a NdNbO4(11-1) slab [C2/c, #15] (outermost layer O, subsurface Nd) was studied in r²SCAN, where its outer atoms move out from slab middle (O) equals 0.09 Å.

Within r²SCAN, the (100) surface of BaPt2 [Fd-3m] (ending in half a plane of Ba over 2 Pt) is found to have an outer atoms move out from slab middle (Ba) of -0.04 Å.

Within r²SCAN, a CeCo4B4-type YRh4B4(001) slab (outermost layer a half-occupied layer of Y, subsurface Rh2B2) is found to have an outer atoms move out from slab middle (Y) of -0.26 Å.

a CeZnIn(10-10) slab [P6_3/mmc, #194] (outermost layer ZnIn, subsurface 2 Ce) was studied in r²SCAN, where its outer atoms move out from slab middle (Zn) equals 0.01 Å and its outer atoms move out from slab middle (In) equals 0.11 Å.

a Sr5As2OS(110) slab [P4/mmm, #123] (outermost layer a half-occupied layer of Sr, subsurface Sr3As2OS) was studied in r2SCAN+rVV10, where its outer atoms move out from slab middle (Sr) equals -0.18 Å.

Within r²SCAN, a Ca2Cu3Si(010) slab [Cm, #8] (outermost layer Ca2Cu3Si, subsurface Ca2Cu3Si) is found to have an outer atoms move out from slab middle (Ca) of 0.08 Å and an outer atoms move out from slab middle (Si) of -0.06 Å.

Within r2SCAN+rVV10, a Sr2GeSe2S2(010) slab [Ama2, #40] (outermost layer a half-occupied layer of Sr, subsurface S) is found to have an outer atoms move out from slab middle (Sr) of -0.49 Å.

Within r²SCAN, the (001) surface of CsNS2O4F2 [P21/c] (ending in F over O) is found to have an outer atoms move out from slab middle (F) of -0.09 Å.

Within r²SCAN, a BaMn3(PO4)3(110) slab [Imma, #74] (outermost layer a half-occupied layer of Mn, subsurface O) is found to have an outer atoms move out from slab middle (Mn) of -0.77 Å.

Within r²SCAN, a rock-salt CsF(110) slab [Fm-3m, #225] (outermost layer CsF, subsurface CsF) is found to have an outer atoms move out from slab middle (Cs) of -0.04 Å and an outer atoms move out from slab middle (F) of -0.20 Å.

Within r²SCAN, an IrSn2(110) slab [Fm-3m, #225] (outermost layer a half-occupied layer of IrSn2, subsurface IrSn2) is found to have an outer atoms move out from slab middle (Ir) of -0.24 Å and an outer atoms move out from slab middle (Sn) of -0.12 Å.

an YHfRh2(100) slab [P4/mmm, #123] (outermost layer a half-occupied layer of Rh, subsurface YHf) was studied in r²SCAN, where its outer atoms move out from slab middle (Rh) equals -0.39 Å.

Within r²SCAN, a TlCu4S3(001) slab [P4/mmm, #123] (outermost layer a half-occupied layer of Tl, subsurface S) is found to have an outer atoms move out from slab middle (Tl) of -0.45 Å.

Within r²SCAN, a BaLa4Cu4FeO13(100) slab [P4/m, #83] (outermost layer a half-occupied layer of Ba, subsurface CuO) is found to have an outer atoms move out from slab middle (Ba) of -0.27 Å.

Within r2SCAN+rVV10, a Cu2SiTe3(010) slab [Imm2, #44] (outermost layer CuTe, subsurface SiTe) is found to have an outer atoms move out from slab middle (Cu) of -0.57 Å and an outer atoms move out from slab middle (Te) of 0.10 Å.

a CoSnF6(10-14) slab [R-3, #148] (outermost layer a half-occupied layer of F, subsurface a half-occupied layer of F and CoSnF2) was studied in r2SCAN+U, where its outer atoms move out from slab middle (F) equals 0.03 Å.